Within Stillinger-Weber (force field), Cd3HgS2Se2 in R3m (strained +2.25% in shear between [0001] and [11-20]) (remark: without LO-TO splitting) is found to have a highest zone-center phonon frequency of 363 cm-1.